First-principles data

r2SCAN+D4 gives CuGa2HO4 [P21/m] a density of 5.73 g/cm³ and an energy above competing phases of 18 meV/atom.
r²SCAN predicts that Ni24OsRu3Zn4 [Pm-3m] has a density of 9.94 g/cm³, an energy above competing phases of 50 meV/atom, a cohesive energy of 4.53 eV/atom and a states at Fermi level of 0.83 per eV per atom.
r²SCAN predicts that GeIn2N4Zn [Pna21] has a density of 6.57 g/cm³, an energy above competing phases of 33 meV/atom and a cohesive energy of 3.83 eV/atom.
r²SCAN gives O12S3Y2 [R-3c] a density of 2.66 g/cm³, an energy above competing phases of -106 meV/atom and a cohesive energy of 5.33 eV/atom. When O12S3Y2 (phase not stated) is measured, the density is 2.606 g/cm³.
r2SCAN+rVV10 gives AgAs2LiSr4Te2 [Pmmn] a density of 4.99 g/cm³, an energy above competing phases of 13 meV/atom and a cohesive energy of 3.81 eV/atom.
r²SCAN gives GeHf [P21/m] a density of 11.49 g/cm³, an energy above competing phases of 14 meV/atom, a cohesive energy of 5.80 eV/atom and a states at Fermi level of 0.25 per eV per atom.
OFR2 predicts that Pt4AlGe3 [Pmn21] has a density of 13.34 g/cm³ and a states at Fermi level of 0.22 per eV per atom.
r²SCAN predicts that LuScAl [P4mm] has a density of 6.04 g/cm³, an energy above competing phases of 57 meV/atom, a cohesive energy of 4.28 eV/atom and a states at Fermi level of 0.49 per eV per atom.
r2SCAN+rVV10 gives ZnAl2SnSb4 [I-4] a density of 5.00 g/cm³, an energy above competing phases of 4 meV/atom and a cohesive energy of 3.13 eV/atom.
r2SCAN+rVV10 gives RbTe20Y7 [C2221] a density of 6.06 g/cm³, an energy above competing phases of 19 meV/atom and a cohesive energy of 4.05 eV/atom.
r²SCAN gives Li3Cu(SO4)2·2H2O [P1] a density of 2.49 g/cm³, an energy above competing phases of 32 meV/atom and a cohesive energy of 4.16 eV/atom.
r2SCAN+rVV10 predicts that CaMg3CdTe5 [P21] has a density of 4.04 g/cm³, an energy above competing phases of 74 meV/atom and a cohesive energy of 3.18 eV/atom.